tetragonal USbP [P4/nmm, No. 129] was studied in DFT (r2SCAN), where its atomic volume equals 23.7 Å3/atom.

Within DFT (r2SCAN), tetragonal Na3LiCu2S3 [P4/nmm, No. 129] is found to have an atomic volume of 16.8 Å3/atom.

triclinic Co3O(PO4)2(OH) [P1, No. 1] was studied in r2SCAN+U, where its atomic volume equals 10.3 Å3/atom.

Within DFT (r2SCAN), GdRhAs [I41md] is found to have an atomic volume of 20.2 Å3/atom.